thallous thiocarbonate (Tl₂CS₃) (space group C2/c), electron transport / r2SCAN + spin-orbit coupling / maximum PF/τ at 300 K 14 ×10¹⁰ W/(m K² s) / maximum PF/τ at 600 K 29 ×10¹⁰ W/(m K² s) / maximum PF/τ at 900 K 36 ×10¹⁰ W/(m K² s)
bromine mononitrate (NO₃Br) (space group P2₁2₁2₁), hole-type charge carriers / r2SCAN + spin-orbit coupling / maximum PF/τ at 300 K 6.1 ×10¹⁰ W/(m K² s) / maximum PF/τ at 600 K 18 ×10¹⁰ W/(m K² s) / maximum PF/τ at 900 K 24 ×10¹⁰ W/(m K² s)